DFT results

Compound; Case; Theory; Remark; Change in the electrostatic potential rise from the vacuum below to the vacuum above [mV]; Reversible 2D polarisation P⊥ (half the absolute change in perpendicular dipole moment per unit area) [pC/m]
parallel CdCl2 (top)/HfSe2 (bottom) bilayer along the AbC AbC → AbC BcA sliding path; stacking notation starts at the bottom, capitals mark anions, common in-plane lattice imposed on the layers; HSE06-D3(BJ) on r2SCAN+rVV10 geometries; not checked against measurements; -32.9; 0.146
bilayer of α-In2Se3-type Al2Te3 (fourfold side down) sliding from AbBcA BcCaB to AbBcA CaAbC stacking; stacking sequence read from the bottom up, capital letters denote anions; optB86b-vdW; "not checked against measurements; rough, as the gap is nearly or fully closed"; 23.2; 0.103
parallel bilayer of CdI2-type ZnBr2 on SnS2 sliding from AbC AbC to AbC BcA stacking; stacking notation starts at the bottom, capitals mark anions, common in-plane lattice imposed on the layers; HSE06-D3(BJ) on r2SCAN+rVV10 geometries; not checked against measurements; -15.0; 0.066
a bilayer of ZrSSe (S-Zr-Se from the bottom) sliding from AbC AbC to AbC BcA stacking; sites lettered from the bottom, anions in capitals; HSE06-D3(BJ) on r2SCAN+rVV10 geometries; not checked against measurements; -50.8; 0.225